{"formula": "m-ZrO2", "case": "defect pair of Y on the Zr site and Nb on the Zr site, q = -1, S = 1/2, approximately C1 symmetry", "xc": "HSE06", "total niobium spin population [electrons]": 0.76, "total oxygen spin population [electrons]": 0.19, "total yttrium spin population [electrons]": 0.00, "total zirconium spin population [electrons]": 0.05}